Computed values

| Formula | Space group | System | Method | Remark | Result |
|---|---|---|---|---|---|
| NbO | Pm-3m | Sb substituting for Nb, 1 in 12 | PET-OMAD-S (machine-learned potential) | - | substitution energy 3.80 eV |
| SnPbCaSrO6 | Cm | - | SevenNet-0+D3(BJ) (machine-learned potential) | - | ω_max(Γ) of the simulation cell 651.7 cm⁻¹ |
| Pb3S2Se | P-3m1 | (10-10) surface, 3.7 Å film | RPBE | - | VBM depth below vacuum 4.15 eV |
| ordered Rb0.5Na0.5 | Pm-3m | - | PBEsol | - | cell volume per atom 58.6 Å³ per atom |
| FeTaP | Pnma | - | PBEsol | - | cell volume per atom 12.4 Å³ per atom |
| rutile RuO2 | - | neutral O vacancy, 24-atom cell, Ru-rich | LDA | doubtful: it includes the strain energy of another functional's geometry | formation energy E_f 2.40 eV |
| Sb4Se3S3 | Pmn21 | - | PBE+D3(BJ) | - | hole conductivity effective mass (directional harmonic mean) 1.392 mₑ; enthalpy of mixing ΔH_mix from the Pnma end members Sb2Se3 and Sb2S3 7.478 meV per atom |
| ordered Sc0.8In0.2N | I4/m | - | PBEsol | - | cell volume per atom 11.5 Å³ per atom |
| GeCrTe3 | - | nanosheet | revPBE | - | EA 4.49 eV |
| CuAlTi2O6 | R3 | - | PBE | - | formation energy -2.54 eV atom⁻¹ |
| Ti3CuAl2 | P2/m | (001) surface, 20.4 Å film | LDA | - | electronic density of states near the Fermi level (within about 0.2 eV) 1.200 states/eV per atom; maximum spin magnetic moment on a single atom 0.000 μB |
| SnPbSTe | R3m | neutral S vacancy, 28-atom cell | r2SCAN+rVV10 | doubtful | calculated width of the largest electronic gap close to EF 0.216 eV |